First-principles data

DFT-PBEsol gives KLi2Ag2NBr2 (R-3m, #166) (remark: doubtful: the cell and its end members may not have kept one structure) a mixing energy relative to KLi4NBr2 and KAg4NBr2 in the R-3m structure of 28.56 meV atom⁻¹.